First-principles data

Crystal & Space group & Theory & Result \\
\hline
Ag1 Au4 Ga1 La2 & R-3m & MACE-MPA-0 (machine-learned potential) & lowest Γ-point phonon frequency excluding acoustic modes (imaginary reported as negative) 10.18 cm⁻¹ \\
CuAu-ordered GaAlN2 & P-4m2 & HSE06@PBE & calculated E_gap 4.37 eV \\